DFT results

With hybrid DFT (HSE06), we obtain for calcium metaborate in P21/c, #14 a net magnetic moment of 0.00 μB per atom.